Mn in place of one W atom 4.4 Å below the W(110) surface
functional: rev-vdW-DF2
vertical position of Mn above the clean surface's outermost atoms: -4.45 Å
shift of Mn from its lattice site: 0.03 Å
minimum Mn–W interatomic distance: 2.71 Å
net charge on manganese (Bader partitioning): 0.16 e
change in the slab's magnetic moment: 2.2 μB
maximum host-atom displacement: 0.05 Å